crystal  space group  method  result
Li3PrBi2  P-3m1  PBEsol, quasi-harmonic to first order  αL (directional mean, 300 K, PBEsol) 21.0 ×10⁻⁶ K⁻¹; PBEsol Grüneisen parameter γ at 300 K 1.51; (∂P/∂T)_V at 300 K from PBEsol 2.47 MPa/K
ScB2C2  Pbcn  PBEsol, quasi-harmonic to first order  αL (directional mean, 300 K, PBEsol) 4.6 ×10⁻⁶ K⁻¹; average αL (PBEsol, 300–1000 K) 6.4 ×10⁻⁶ K⁻¹; PBEsol Grüneisen parameter γ at 300 K 1.06; (∂P/∂T)_V at 300 K from PBEsol 2.41 MPa/K
NaPd2In  I4/mmm  PBEsol, quasi-harmonic to first order  αL (directional mean, 300 K, PBEsol) 17.8 ×10⁻⁶ K⁻¹; average αL (PBEsol, 300–1000 K) 18.4 ×10⁻⁶ K⁻¹; PBEsol Grüneisen parameter γ at 300 K 2.19; (∂P/∂T)_V at 300 K from PBEsol 5.19 MPa/K
ordered Sr0.5Ca0.5Tl7  P4/mmm  PBEsol, quasi-harmonic to first order  αL (directional mean, 300 K, PBEsol) 33.4 ×10⁻⁶ K⁻¹; PBEsol Grüneisen parameter γ at 300 K 2.43; (∂P/∂T)_V at 300 K from PBEsol 3.56 MPa/K